Calculated properties

When Mn2ZnAl [P4/mmm, #123] (+1.5% shear strain between [110] and [001]) is calculated with LDA, the calculated band gap is 0.00 eV.
We ran GLLB-SC on tetragonal SrHfO3 (-0.75% biaxial strain in the (001) plane) and found that its calculated band gap is 7.30 eV. As measured, unstrained SrHfO3 (cubic perovskite, Pm-3m) has a band gap of 6.1 eV.